Computed values

At the HSE06 level, 1T-FeI₂ shows a computed minimum vertical gap between the valence and conduction bands of 2.33 eV. According to r2SCAN+rVV10, orthorhombic Cu₁₃Ti₅Se₁₆ (Pmm2) has a computed minimum vertical gap between the valence and conduction bands of 0.38 eV.